Simulation summary

* Pb3S2Se [P21/m], (010) surface, 4.2 Å film: DFT-r2SCAN mean nearest-neighbor separation 2.730 angstrom, z_max − z_min of the slab's atomic positions 2.189 angstrom, closest atom–atom distance 2.707 angstrom
* Pb4 S5 Se2 Sn4 Te1 [Immm]: DFT-PBEsol bulk modulus B 57 GPa
* (010) Nb1 P1 Sc1 surface [Pnma], t_film = 7.1 Å: DFT-HSE06 (remark: doubtful: it includes the strain energy of another functional's geometry) E_surf 2.2 J/m²
* Na3LiH12Si8O24 [P1]: DFT-PBEsol (remark: doubtful: the cell isn't fully relaxed) bulk modulus B 44 GPa